{"formula": "w-aluminum nitride", "case": "C dopant on a N site next to a vacant N site, charge +3, spin 1/2, about Cs symmetry, nucleus: Al with 4 N at 1.88 to 1.92 Å, 4.82 Å from the atom with the most spin, mean of 2 alike", "xc": "DFT-HSE06", "remark": "the isotropic part lacks core polarization", "smallest-magnitude principal component of A(²⁷Al) [MHz]": 3.32, "intermediate-magnitude principal value of the ²⁷Al hyperfine tensor [MHz]": 3.34, "aluminum-27 A-tensor principal value with the largest magnitude [MHz]": 8.15}
{"formula": "sapphire (aluminum oxide)", "case": "In dopant on an Al site, charge -1, spin 1/2, about C3 symmetry, nucleus: Al with 6 O at 1.82 to 1.99 Å, 3.74 Å from the atom with the most spin, mean of 3 alike", "xc": "DFT-HSE06", "remark": "this charge is never the stable one; the isotropic part lacks core polarization", "smallest-magnitude principal component of A(²⁷Al) [MHz]": 5.39, "intermediate-magnitude principal value of the ²⁷Al hyperfine tensor [MHz]": 5.69, "aluminum-27 A-tensor principal value with the largest magnitude [MHz]": 6.21}